{"formula": "Σ29 (423)[11-2] symmetric tilt grain boundary in bcc Mo", "xc": "r²SCAN", "radius of the largest interstitial hole, to the nearest nucleus [Å]": 2.19}
{"formula": "Σ21 coincidence site lattice (541)[-111] symmetric tilt boundary in face-centred cubic Al", "xc": "r²SCAN", "radius of the largest interstitial hole, to the nearest nucleus [Å]": 2.17}
{"formula": "Σ75 (7-51)[11-2] symmetric tilt grain boundary in fluorite NiSi2", "xc": "r²SCAN", "remark": "a lower structure may exist; may depend on the cell's size", "radius of the largest interstitial hole, to the nearest nucleus [Å]": 2.36}
{"formula": "the Σ49 (9-14)[11-2] symmetric tilt grain boundary in bcc W", "xc": "r²SCAN", "radius of the largest interstitial hole, to the nearest nucleus [Å]": 2.24}
{"formula": "the Σ77 (8-23)[11-2] symmetric tilt grain boundary in CsCl-type RhAl", "xc": "r²SCAN", "radius of the largest interstitial hole, to the nearest nucleus [Å]": 2.25}
{"formula": "Σ3 [1-10] tilt ATGB in fcc Cu with (552) and (112) terminating planes", "xc": "r²SCAN", "radius of the largest interstitial hole, to the nearest nucleus [Å]": 1.90}
{"formula": "fcc Ir Σ9 (552)/(-1-12) [1-10] asymmetric tilt GB", "xc": "r²SCAN", "radius of the largest interstitial hole, to the nearest nucleus [Å]": 2.12}
{"formula": "the Σ17 (530)[001] symmetric tilt grain boundary in diamond-cubic Si", "xc": "r²SCAN", "radius of the largest interstitial hole, to the nearest nucleus [Å]": 2.50}
{"formula": "Σ11 (113)[1-10] symmetric tilt grain boundary in diamond-cubic Ge", "xc": "r²SCAN", "radius of the largest interstitial hole, to the nearest nucleus [Å]": 3.23}
{"formula": "symmetric Σ33 [11-2] (714) tilt GB of fcc-Rh", "xc": "r²SCAN", "radius of the largest interstitial hole, to the nearest nucleus [Å]": 2.25}
{"formula": "Σ21 (111) twist grain boundary in fcc Ag", "xc": "r²SCAN", "radius of the largest interstitial hole, to the nearest nucleus [Å]": 2.08}
{"formula": "asymmetric 54.0° grain boundary (-2 -11 8)/(-4 -1 2) (Σ63) in CsCl-type RuAl", "xc": "r²SCAN", "remark": "a lower structure may exist", "radius of the largest interstitial hole, to the nearest nucleus [Å]": 2.08}